With hybrid DFT (HSE06), we obtain for PuNbO4 (C2/c, monoclinic) a calculated minimum direct band gap of 2.91 eV, a crystal density of 8.42 g/cm3 and an E_compound − E_competing phases of -145 meV per atom. In the lab, PuNbO4 (C2/c) shows a density of 8.29 g/cm³ (monoclinic).